Simulation summary

Se in place of Ge or Si at the interface of C49-TiSi2(010) on Si0.5Ge0.5(001), 1.62×10¹⁴ per cm² | r2SCAN (remark: a lone dopant may differ; an idealized interface; this method failed its lab check) | segregation energy (from the interior of Si0.5Ge0.5): -2.86 eV | segregation energy (from the interior of C49-TiSi2): -2.63 eV | partition energy (inside C49-TiSi2 less inside Si0.5Ge0.5): -0.23 eV